Simulation summary

Task: estimate the r2SCAN meta-GGA result for Ge₄SiO₄TeSe₅ (space group C2, no. 5).
Answer: density 3.44 g/cm³, energy above competing phases 58 meV/atom and cohesive energy 4.17 eV/atom

Q: What does r2SCAN meta-GGA give for Al₄As₂S₃ (space group C2, no. 5)?
A: The density is 2.90 g/cm³, the energy above competing phases is 30 meV/atom and the cohesive energy is 4.16 eV/atom.